DFT results

When As2 Pt2 Sr1 (I4/mmm) is calculated with SCAN+rVV10, the density of states N(E) averaged over approximately E$_{F}$ ± 0.2 eV is 0.419 states/eV per atom.
We ran r2SCAN meta-GGA on N1 Ti2 Zr1 (Cmmm) and found that its density of states N(E) averaged over approximately E$_{F}$ ± 0.2 eV is 0.415 states/eV per atom, its mean Fermi velocity ⟨v$_{F}$⟩ is 3.799 10⁵ m/s, its intraband plasma frequency ω$_{p}$ (isotropic average) is 3.510 eV and its orientation-averaged ρλ product is 18.71 10⁻¹⁶ Ω m².